Formula & Symmetry & Case & Method & Theoretical E$_g$^dir [eV] \\
\hline
LaScGeI2 & - & two-dimensional crystal & PBE & 0.489 \\
Sr2ZrTiO6 & P4/mcc & +3% biaxial strain in the (001) plane & PBE & 2.509 \\